Compound; Symmetry; Theory; Formation energy [eV per atom]
NbWS4 (niobium tungsten sulfide); P-6m2; rev-vdW-DF2; -1.08